First-principles data

An isolated sheet of tungstenite (tungsten disulphide) (space group P63/mmc, hexagonal) (1L) was studied in SevenNet-0 (machine-learned potential) (remark: doubtful: it includes the strain energy of another functional's geometry), where its formation energy equals -0.89 eV/atom.

Within DFT-PBE, ordered Au2PbAs1.5Sb0.5 (space group Cm, monoclinic) is found to have a calculated band gap of 0.00 eV.

Within DFT-r2SCAN, CrNb2Ta3N6 (space group P3, trigonal) is found to have a density of states within about 0.4 eV of the Fermi level of 0.268 states/eV per atom and a spin polarisation near the Fermi level of 67.35 %.

La3LuO6 (space group Cm) was studied in MACE-MPA-0 (machine-learned potential), where its volume equals 15.8 Å³/atom.

Within DFT-PBE, AlGa3N3As (space group P3m1, trigonal) is found to have a density of states within about 0.4 eV of the Fermi level of 0.143 states/eV per atom.

the (110) B2 AuLu surface (10.0 Å thick) was studied in DFT-PBE, where its surface energy equals 1.04 J/m2.

Within WC, the (010) ordered NbAs0.5P0.5 surface (space group Imm2, orthorhombic) (8.5 Å thick) is found to have a density of states within about 0.2 eV of the Fermi level of 0.728 states/eV per atom.

ScInN2 (space group R-3m) was studied in DFT-PBE, where its electron effective mass equals 0.73 m_e.